Computed values

Crystal	Symmetry	System	Functional	Remark	Result	measured
Th2S3-type dititanium trioxide	-	(001) facet, 8.1 Å thick film	LAK	-	vacuum work function 3.5 eV	Ti2O3 (R-3c): work function 3.9 eV (single crystal, (10-12) face, UHV cleaved)
Cu4OSe	P-43m	(110) surface, 9.9 Å film	HSE06	-	calculated E_gap 0.7 eV	-
ordered W0.5Mo0.5N	P3m1, #156	(11-20) facet, 4.4 Å thick film	PET-MAD-S 1.6 (machine-learned potential)	-	specific surface energy 1.4 J/m²	-
zinc selenogallate (ZnGa2Se4)	I-4, #82	at a (001) biaxial strain of +3%	LDA	-	calculated widest gap in the density of states around EF 1.020 eV; calculated energy gap between occupied and unoccupied states 1.020 eV	unstrained ZnGa2Se4 (defect chalcopyrite, I-4): band gap 2.2 eV (298 K, approximate)
Sn2GeSi	R3m	neutral Ge vacancy, 28-atom cell, from the pure elements	SevenNet-0 (machine-learned potential)	-	E_form -0.3 eV	-
B4N3P	Cm, #8	O_N (site 2 of 3), 1 in every 15 substituted	PBEsol	-	near-Fermi-level density of states (DOS, window half-width ≈ 0.4 eV) 0.177 states/eV per atom	-
Li2PdAl	F-43m	neutral Li-on-Pd antisite, 32-atom cell, from the pure elements	WC	doubtful: it includes the strain energy of another functional's geometry	E_form 1.7 eV	-
SnBiSbTe4	R3m	sheet, 2 layers	RPBE	doubtful	conduction band minimum below the vacuum level 4.0 eV	-
NbAl12 intermetallic	Im-3, #204	-	PBEsol	-	unit cell dimension a 7.614 Å	-
GeSi4C	P3m1	Bi substituting for Ge, 1 in 4	PET-OMAD-S (machine-learned potential)	-	substitution energy 2.3 eV	-
InAl3N4	Pm	neutral N vacancy (site 3 of 4), 32-atom cell, from the pure elements	PBE	-	E_form 4.1 eV	-
ordered In0.75Ga0.25Sb0.5P0.5	Cmm2, #35	-	PET-MAD-S 1.6 (machine-learned potential)	-	mean atomic volume 29 Å^3/atom	-
InAlCO	P3m1, #156	(11-20) facet, 6.8 Å thick film	PBEsol	-	specific surface energy 1.2 J/m²	-
RbInBr4	P21/c	-	r2SCAN	-	ΔHf -1.4 eV atom⁻¹	-
2H-GaCuO2	P63/mmc	(10-10) surface, 10.5 Å film	HSE06+D3(BJ)	-	IP 5.9 eV	-
alpha-tin(II) oxide	P4/nmm, #129	2D sheet, N = 3 layers	LDA	-	cleavage energy Ecl 0.6 J/m²	-